Simulation summary

amorphous InGaZnO4 (cooled at 3 K/ps), hydroxyl's O at interstitial H (charge -1; with two electrons trapped on metals)
functional: r²SCAN ΔSCF
remark: a learned potential made the glass; some sites may ionize in a larger cell; some sites aren't minima in HSE06; most sites include a lasting rearrangement of the glass; most sites are probably less stable than at charge +1
1σ spread of the O 1s core-level binding-energy shift over 28 sites: 0.55 eV

In-Ga-O in the amorphous phase (In:Ga at. ratio 1:1), hydroxyl's O at interstitial H (charge +1)
functional: LAK ΔSCF on r²SCAN geometries
remark: a learned potential made the glass; some sites include a lasting rearrangement of the glass
1σ spread of the O 1s core-level binding-energy shift over 16 sites: 0.39 eV